HSE06 run on rutile TiO2 (space group P42/mnm), Ni on Ti's site, charge -1, spin 1/2, about C2h symmetry, nucleus: Ti with 6 O at 1.86 to 2.01 Å, 3.53 Å from the atom with the most spin, mean of 4 alike (remark: hardly checked against measurements for such a metal) finished: ⁴⁷Ti hyperfine matrix eigenvalue with the smallest absolute value = -0.17 MHz, principal titanium-47 hyperfine parameter of intermediate magnitude = 0.39 MHz, largest-magnitude principal value of the ⁴⁷Ti hyperfine tensor = 0.97 MHz, core contribution to A_iso(⁴⁷Ti) = 0.59 MHz
HSE06 run on monoclinic HfO2 (space group P21/c), S on O's site next to Ti on Hf's site, charge +1, spin 1/2, on the O site with 3 Hf at a mean 2.08 Å, about C1 symmetry, nucleus: Ti with 6 O at 1.87 to 2.45 Å and 1 S at 2.32 Å, part of the defect, 2.32 Å from the atom with the most spin (remark: transition-metal guests' couplings missed their lab check; this charge is never the stable one) finished: ⁴⁷Ti hyperfine matrix eigenvalue with the smallest absolute value = -0.60 MHz, principal titanium-47 hyperfine parameter of intermediate magnitude = 0.98 MHz, largest-magnitude principal value of the ⁴⁷Ti hyperfine tensor = 1.72 MHz, core contribution to A_iso(⁴⁷Ti) = 0.66 MHz